Calculated properties

compound  symmetry  method  remark  net magnetic moment μ [μB/atom]
Nb4Si  R-3  PBEsol  -  0.00
In2 Ni3 O6  C2/m, No. 12  r2SCAN+U  -  0.00
C3 Sb4  C2/m, No. 12  r2SCAN+rVV10  -  0.00
S5 Si1 Ti2  P-1, No. 2  r2SCAN+rVV10  the magnetic order is undecided  0.06
Ag2 O6 Sb1 Ta1  Fmmm, No. 69  r2SCAN+rVV10  -  0.00
Co1 Mg2 O4  P4_122, No. 91  r2SCAN+U  -  0.00
NbOF  P2/m  r²SCAN  the magnetic order is undecided  0.00
K3 Pd4 Tl4  I-43m, No. 217  r²SCAN  -  0.00
Mg1 Sb2 Sn2  C2, No. 5  r²SCAN  -  0.00
TiGaSn  P4/mmm  r²SCAN  -  0.00
F6 Fe1 Mn2  P4_2/mnm, No. 136  r2SCAN+U  -  0.00
Ge1 In1 O1  R-3m, No. 166  r²SCAN  -  0.00
Ag4 P3  R-3, No. 148  r2SCAN+rVV10  -  0.00
Au4 S3 Sr1  P4/nmm, No. 129  r²SCAN  -  0.00
La1 O5 Sc1 Sr2  C2/c, No. 15  r²SCAN  -  0.00
Cs2 F6 In1 Sc1  Fm-3m, No. 225  r²SCAN  -  0.00
Sb4 Te3  P-3m1, No. 164  r2SCAN+rVV10  -  0.00
Au1 Cu1 Se1  Pbcm, No. 57  r2SCAN+rVV10  -  0.00
Cu1 Mo1 O3  C2/c, No. 15  r2SCAN+U  -  0.20
YCoMnO5  C2/c  r2SCAN+U  -  0.00
Rb2SrBeH6  Pmc21  r²SCAN  -  0.00
SrHoCuFeO5  P4mm  r2SCAN+U  4f moments left out  0.00
Ag2 Ge3 Ti3  P1, No. 1  r²SCAN  -  0.00
WC-type vanadium nitride  -  r²SCAN  -  0.00
Hf1 O7 Ru1 Ta1  Cc, No. 9  r2SCAN+rVV10  -  0.00
Cu5 S1 Si2  P-1, No. 2  r²SCAN  -  0.00
Ba3 P4 Ru2  Pnma, No. 62  r²SCAN  -  0.00
Mn1 N5 Zr3  P2/m, No. 10  r2SCAN+rVV10  -  0.00
GaB  C2/m  r²SCAN  -  0.00
AgBi2Te4  P-1  r2SCAN+rVV10  -  0.00
AlGe4  Pmma  r²SCAN  -  0.00
Ba3 Ir1 O6  P2_1/c, No. 14  r²SCAN  -  0.00